Simulation summary

r2SCAN molecular dynamics gives the recoil ejection of MoN from the surface of pristine Mo(110) after an uptake of 7.2 N atoms nm⁻² (MoN kicked as a unit along the outward surface normal, shared ligands included, 10 Mo-Mo, 1 Mo-N and 2 N-Mo surface bonds, Mo 1.01 Å below the topmost atom, 0.84 nm² supercell, T = 0 K, one 16.71 eV recoil trajectory, fragment taken as the kicked atoms with whatever ligands clung to them, less any lost) a rise of the departing fragment (at 9.68 fs) of 0.51 Å, a rise of the departing fragment (at 20.18 fs) of 1.02 Å, a rise of the departing fragment (at 31.38 fs) of 1.51 Å, a rise of the departing fragment (at 45.46 fs) of 2.04 Å, a rise of the departing fragment (at 60.74 fs) of 2.54 Å and a rise of the departing fragment (at 76.95 fs) of 3.06 Å.
r2SCAN molecular dynamics predicts that the recoil ejection of Hf from the surface of Cl-substituted a-HfO2 that started with 6.7 OH per nm², with 1.7 Cl per nm² replacing OH (kick along the outward normal to the Hf atom, which has 6 Hf-O and 1 Hf-Cl bonds to the surface and lies 3.57 Å below the highest atom, 1.19 nm² cell at 0 K, one trajectory after a recoil of 12.68 eV, the departing fragment being the kicked atoms with any ligands that hung on them, less any that have broken away) (remark: may be off, as the trajectory didn't conserve energy well; a learned potential made the glass) has a rise of the departing fragment (at 14.8 fs) of 0.53 Å, a rise of the departing fragment (at 31.3 fs) of 1.01 Å, a rise of the departing fragment (at 53.8 fs) of 1.50 Å, a rise of the departing fragment (at 89.8 fs) of 2.01 Å, a rise of the departing fragment (at 151.3 fs) of 2.50 Å and a rise of the departing fragment (at 238.3 fs) of 3.00 Å.